First-principles data

Within PBEsol, Mn2CoNi3Au2N in Fmm2 is found to have a density of states within about 0.4 eV of the Fermi energy of 0.752 states/eV per atom, a spin polarisation near the Fermi level of -16.19 %, a maximum local spin moment of 2.888 μB and a mixing energy relative to Mn₂Ni₄Au₂N and Mn₂Co₄Au₂N in the I4/mmm structure of 3.638 meV atom⁻¹.
Within PBEsol, UCoAs2 in P4/nmm (remark: doubtful) is found to have a density of states within about 0.4 eV of the Fermi energy of 1.585 states/eV per atom and a spin polarisation near the Fermi level of 46.21 %.
A neutral S vacancy (site 4 of 8) in NbW2SnS8 in P3m1 (36-atom cell) was studied in r2SCAN+rVV10, where its density of states within about 0.4 eV of the Fermi energy equals 0.145 states/eV per atom.
Within AM05, Co₂TaTi in P4/mmm, no. 123 is found to have a density of states within about 0.4 eV of the Fermi energy of 0.825 states/eV per atom.
Titanium-site scandium in ordered Hf₀.₇₅Ti₀.₂₅Al₂ in R3m, no. 160 (site fraction 1/4) was studied in HSE06, where its density of states within about 0.4 eV of the Fermi energy equals 0.273 states/eV per atom.
Sulfur-site phosphorus in Bi₂La₃S in P-3m1, no. 164 (site fraction 1/4) was studied in r2SCAN, where its density of states within about 0.4 eV of the Fermi energy equals 0.321 states/eV per atom.
Within r2SCAN, a neutral niobium vacancy defect (site 3 of 5) in Nb₁₄PtV in P4/mmm, no. 123 (32-site supercell) is found to have a density of states within about 0.4 eV of the Fermi energy of 0.974 states/eV per atom.
Within r2SCAN, lanthanum-site strontium (14-fold site) in AgLa₅Pb₃ in P6₃/mcm, no. 193 (site fraction 1/20) is found to have a density of states within about 0.4 eV of the Fermi energy of 0.858 states/eV per atom.
Within OFR2, a neutral molybdenum vacancy defect in MnMoV₂ in P4/mmm, no. 123 (32-site supercell) is found to have a density of states within about 0.4 eV of the Fermi energy of 0.736 states/eV per atom.
A neutral Ru-on-Ge antisite in Ru4Zn2GaGe in P4/mmm (32-atom cell) was studied in HSE06, where its density of states within about 0.4 eV of the Fermi energy equals 0.805 states/eV per atom.
A neutral Pt vacancy (site 2 of 4) in HfPt4Se9Te in P3m1 (45-atom cell) was studied in r2SCAN+D3(BJ)-ATM, where its density of states within about 0.4 eV of the Fermi energy equals 0.276 states/eV per atom.
Ge₄Nb₂Sb₄TaV in I4mm, no. 107 was studied in HSE06, where its density of states within about 0.4 eV of the Fermi energy equals 0.180 states/eV per atom.
Within r2SCAN, nickel-site zinc (next to 4 B, 4 Fe and 7 Ni) in B₂FeNi₃ in C2, no. 5 (doped with 5.56% zinc) is found to have a density of states within about 0.4 eV of the Fermi energy of 0.526 states/eV per atom, a spin polarisation near the Fermi level of -32.71 %, a total magnetic moment per cell of 17.04 μB and a maximum local spin moment of 2.595 μB.
Within PBEsol, platinum-site manganese in AlCuPt₂ in P4/mmm, no. 123 (site fraction 1/16) is found to have a density of states within about 0.4 eV of the Fermi energy of 0.276 states/eV per atom, a spin polarisation near the Fermi level of -26.24 %, a total magnetic moment per cell of 3.916 μB and a maximum local spin moment of 3.477 μB.
hexagonal B₂Mg was studied in r2SCAN, where its density of states within about 0.4 eV of the Fermi energy equals 0.201 states/eV per atom.
Within SCAN+rVV10, Au₂LaNi₂Y₂ in P-1, no. 2 is found to have a density of states within about 0.4 eV of the Fermi energy of 0.667 states/eV per atom.
Within optPBE-vdW, YScAuAg in F-43m is found to have a density of states within about 0.4 eV of the Fermi energy of 0.923 states/eV per atom.
A neutral Sn-on-Sb antisite in AuSnSb in P3m1 (27-atom cell) was studied in PBEsol (remark: doubtful), where its density of states within about 0.4 eV of the Fermi energy equals 0.511 states/eV per atom.
Cobalt-site indium in Heusler Co₂MnSi (doped with 6.25% indium) was studied in HSE06, where its density of states within about 0.4 eV of the Fermi energy equals 0.197 states/eV per atom, its spin polarisation near the Fermi level equals 51.75 %, its total magnetic moment per cell equals 44.01 μB and its maximum local spin moment equals 3.602 μB.
MoTa₈V₃ in I4mm, no. 107 was studied in r2SCAN, where its density of states within about 0.4 eV of the Fermi energy equals 1.298 states/eV per atom and its mixing energy relative to Ta₂Mo and Ta₂V in the P4/mmm structure equals -0.218 meV atom⁻¹.
AgBiIn₄Ni₆ in Imm2, no. 44 was studied in PBEsol, where its density of states within about 0.4 eV of the Fermi energy equals 0.548 states/eV per atom.
Mg₄Pt₄Rh₄Sc₃Ti in P-42m, no. 111 was studied in HSE06, where its density of states within about 0.4 eV of the Fermi energy equals 0.324 states/eV per atom.
Within vdW-DF3-opt2, a neutral indium-on-hafnium antisite defect (next to 2 Hf, 2 In and 10 Zn) in Hf₂InZn₃ in Fmmm, no. 69 (36-site supercell) is found to have a density of states within about 0.4 eV of the Fermi energy of 0.461 states/eV per atom.
Within OFR2, La₃Se₄ in I-43d, no. 220 is found to have a density of states within about 0.4 eV of the Fermi energy of 0.749 states/eV per atom.
Pd substituting for Ni in Pt2Ni2GeSi in P4mm (1 in 8) was studied in PBEsol, where its density of states within about 0.4 eV of the Fermi energy equals 0.215 states/eV per atom.
A substitutional niobium atom in fcc Pt (doped with 12.5% niobium) was studied in MS2, where its density of states within about 0.4 eV of the Fermi energy equals 0.934 states/eV per atom.
CN₃Nb₄Ta₄ in P3m1, no. 156 was studied in TASK, where its density of states within about 0.4 eV of the Fermi energy equals 0.384 states/eV per atom.
Within r2SCAN, silver-site gold (next to 3 Ga and 6 Sc) in AgGaSc in P31m, no. 157 (site fraction 1/9) is found to have a density of states within about 0.4 eV of the Fermi energy of 0.415 states/eV per atom.
Within HSE06, barium-site calcium in BaLaZn₄ in P6/mmm, no. 191 (doped with 25% calcium) is found to have a density of states within about 0.4 eV of the Fermi energy of 0.590 states/eV per atom.
Within SOGGA, a neutral lutetium vacancy defect in LuMoO₆Ra₂ in Fm-3m, no. 225 (40-site supercell) is found to have a density of states within about 0.4 eV of the Fermi energy of 0.137 states/eV per atom.
BaMg₄Pd in Pmma, no. 51 was studied in HISS, where its density of states within about 0.4 eV of the Fermi energy equals 0.497 states/eV per atom.
Within mBEEF, tin-site germanium (next to 3 S and 3 Te) in ordered SnS₁.₅Te₀.₅ in P3m1, no. 156 (site fraction 1/8) is found to have a density of states within about 0.4 eV of the Fermi energy of 0.241 states/eV per atom.